DFT results

Q: What does BEEF-vdW on rev-vdW-DF2 geometries give for an ordered monolayer of the phosphonic acid C4H11O3P (R-PO(OH)2 → RPO3H* + ½ H2, R = butyl) on bare Nb(110) (4.34 molecules per nm², 1 per cell) (remark: not checked against measurements)?
A: The reaction energy per molecule (from the uncoated surface and the gas, negative if favourable) is -2.82 eV and the work function of the uncoated surface is 4.68 eV.

Task: estimate the BEEF-vdW on rev-vdW-DF2 geometries result for an ordered monolayer of the carboxylic acid C12H22O2 (R-COOH → RCOO* + ½ H2, R = undec-10-enyl) on clean Au(111) (4.58 molecules per square nanometre, with 1 in the computational cell) (remark: not checked against measurements; without the herringbone reconstruction).
Answer: reaction energy per molecule (from the uncoated surface and the gas, negative if favourable) -0.14 eV and work function of the uncoated surface 5.34 eV

Task: estimate the r²SCAN+rVV10 on rev-vdW-DF2 geometries result for an ordered monolayer of the carboxylic acid C12H22O2 (R-COOH → RCOO* + H*, R = undec-10-enyl, H* on a surface anion) on bare monoclinic ZrO2(-111) (2.25 molecules per nm², 1 per cell) (remark: not checked against measurements).
Answer: reaction energy per molecule (from the uncoated surface and the gas, negative if favourable) -3.37 eV

Task: estimate the rev-vdW-DF2 result for an ordered monolayer of the aminosilane C15H36N2Si (O-H* + R-SiMe2(NMe2) → O-SiMe2R* + HNMe2, R = 11-aminoundecyl) on hydroxylated α-Al2O3(0001), with 15.3 bridging OH per nm² (2.04 molecules per nm², 2 per cell) (remark: not checked against measurements).
Answer: reaction energy per molecule (from the uncoated surface and the gas, negative if favourable) -1.09 eV and reaction energy per area (from the uncoated surface and the gas, negative if favourable) -2.2 eV/nm²

Task: estimate the BEEF-vdW on rev-vdW-DF2 geometries result for an ordered monolayer of the thiol C6HF5S (R-SH → RS* + ½ H2, R = pentafluorophenyl) on clean Ir(111) (2.62 molecules per square nanometre, with 1 in the computational cell) (remark: not checked against measurements; a thicker slab probably binds a little more strongly; a ring has leant over, and binds through its carbons).
Answer: reaction energy per molecule (from the uncoated surface and the gas, negative if favourable) -1.06 eV

Task: estimate the optB88-vdW on rev-vdW-DF2 geometries result for an ordered monolayer of the carboxylic acid C12H24O3 (R-COOH → RCOO* + H*, R = 11-hydroxyundecyl, H* on a surface anion) on bare (001)-oriented monoclinic HfO₂ surface (3.79 molecules per square nanometre, with 1 in the computational cell) (remark: not checked against measurements; the surface may rebuild to a lower form; includes a rearrangement of the surface).
Answer: reaction energy per molecule (from the uncoated surface and the gas, negative if favourable) -3.82 eV

Task: estimate the optB88-vdW on rev-vdW-DF2 geometries result for an ordered monolayer of the phosphonic acid C4H11O3P (R-PO(OH)2 → RPO3H* + ½ H2, R = butyl) on bare WC(0001), ending in W (3.9 molecules per nm², 2 per cell) (remark: not checked against measurements).
Answer: reaction energy per molecule (from the uncoated surface and the gas, negative if favourable) -3.22 eV

Task: estimate the r²SCAN+rVV10 on rev-vdW-DF2 geometries result for an ordered monolayer of the carboxylic acid C7H6O2 (R-COOH → RCOO* + H*, R = phenyl, H* on a surface anion) on bare tetragonal SrTiO3(001), TiO2-ended (2.2 molecules per nm², 2 per cell) (remark: not checked against measurements).
Answer: reaction energy per molecule (from the uncoated surface and the gas, negative if favourable) -2.73 eV

Task: estimate the optB88-vdW on rev-vdW-DF2 geometries result for an ordered monolayer of the carboxylic acid C19H38O2 (R-COOH → RCOO* + ½ H2, R = octadecyl) on adsorbate-free θ-phase TaN(0001) with Ta as the top layer (5.38 molecules per square nanometre, with 2 in the computational cell) (remark: not checked against measurements; the uncoated surface has a lower, rebuilt form; a carboxylate has bent over, and binds through its carbon too).
Answer: reaction energy per molecule (from the uncoated surface and the gas, negative if favourable) -4.95 eV

Task: estimate the BEEF-vdW on rev-vdW-DF2 geometries result for an ordered monolayer of the carboxylic acid C13H10O2 (R-COOH → RCOO* + H*, R = biphenyl-4-yl, H* on a surface anion) on clean rutile TiO₂(110) slab (3.49 molecules per square nanometre, with 2 in the computational cell) (remark: not checked against measurements; sensitive to the slab's thickness).
Answer: reaction energy per molecule (from the uncoated surface and the gas, negative if favourable) -1.61 eV

Task: estimate the BEEF-vdW on rev-vdW-DF2 geometries result for an ordered monolayer of the carboxylic acid C9H18O2 (R-COOH → RCOO* + H*, R = octyl, H* on a surface anion) on clean RuO₂(110) surface (2.55 molecules per square nanometre, with 1 in the computational cell) (remark: not checked against measurements; r2SCAN+rVV10's magnetism here may be an artefact; without spin, though the layer may be magnetic).
Answer: reaction energy per molecule (from the uncoated surface and the gas, negative if favourable) -2.72 eV

Q: What does optB88-vdW on rev-vdW-DF2 geometries give for an ordered monolayer of the alkyne C20H38 (R-C≡CH → RCC* + ½ H2, R = octadecyl) on clean Pt(111) (5 molecules per square nanometre, with 1 in the computational cell) (remark: not checked against measurements)?
A: The reaction energy per molecule (from the uncoated surface and the gas, negative if favourable) is -3.17 eV.

Q: What does rev-vdW-DF2 give for an ordered monolayer of the phosphonic acid C4H11O3P (R-PO(OH)2 → RPO3H* + H*, R = butyl, H* on a surface anion) on clean rutile SnO₂(110) slab (3.11 molecules per square nanometre, with 2 in the computational cell) (remark: not checked against measurements; sensitive to the slab's thickness; a proton has passed between the heads, so the equation gives their average form)?
A: The reaction energy per molecule (from the uncoated surface and the gas, negative if favourable) is -3.51 eV and the reaction energy per area (from the uncoated surface and the gas, negative if favourable) is -10.9 eV/nm².

Task: estimate the optB88-vdW on rev-vdW-DF2 geometries result for an ordered monolayer of the carboxylic acid C13H23F3O2 (R-COOH → RCOO* + H*, R = 12,12,12-trifluorododecyl, H* on a surface anion) on clean GaN(10-10) surface (3.04 molecules per square nanometre, with 1 in the computational cell) (remark: not checked against measurements).
Answer: reaction energy per molecule (from the uncoated surface and the gas, negative if favourable) -4.90 eV

Q: What does r²SCAN+rVV10 on rev-vdW-DF2 geometries give for an ordered monolayer of the sulfonic acid C6H6O3S (R-SO3H → RSO3* + ½ H2, R = phenyl) on clean Al(111) (4.84 molecules per square nanometre, with 2 in the computational cell) (remark: not checked against measurements; a thicker slab binds a little more weakly)?
A: The reaction energy per molecule (from the uncoated surface and the gas, negative if favourable) is -2.31 eV.

Q: What does optB88-vdW on rev-vdW-DF2 geometries give for an ordered monolayer of the thiol C4H10S (R-SH → RS* + H*, R = butyl, H* on a surface anion) on bare β-Ga₂O₃(010) (4.37 molecules per square nanometre, with 3 in the computational cell) (remark: not checked against measurements; the uncoated surface has a lower, rebuilt form)?
A: The reaction energy per molecule (from the uncoated surface and the gas, negative if favourable) is -2.37 eV.